First-principles data

Task: estimate the vdW-DF-C09 result for orthorhombic SSeSn2 (space group Pmn2_1, orthorhombic) (uniaxial strain ∥ [001]: +1%).
Answer: electron effective mass 0.19 m_e

Q: What does BLYP give for spinel magnesium indium sulfide?
A: The electron effective mass is 0.40 m_e.

Task: estimate the GFN1-xTB (tight binding) result for 24R-silicon carbide ((0001) biaxial strain, ε = +3%).
Answer: electron effective mass 0.60 m_e
Measurements on unstrained SiC (phase not stated) find an electron mass of 0.6 m_e (mean value).

Task: estimate the PBE+D3 result for trigonal tin nitride (space group P31c, trigonal).
Answer: electron effective mass 0.13 m_e